Crystal  Symmetry  Functional  Result
InPd3Mg4  P4/mmm  r²SCAN  shear modulus μ 30.9 GPa; Young's modulus 82.6 GPa; Poisson ratio 0.34; ρ_calc 6.44 g/cm^3; B 84.1 GPa; universal anisotropy 4.5
Zn6Au5Rh  Immm  r²SCAN  average Bader charge of Rh -0.53 e; average Bader charge of Au -0.61 e; average Bader charge of Zn 0.60 e
InZnAu2Ba  I-4m2  r²SCAN  average Bader charge of Ba 1.34 e; average Bader charge of Au -1.01 e; average Bader charge of Zn 0.25 e; average Bader charge of In 0.42 e
HfBa2O2S2  I4/mmm  r²SCAN  C11 182 GPa; C12 89.8 GPa; C13 27.1 GPa; C33 114 GPa; C44 30.4 GPa; C66 99.1 GPa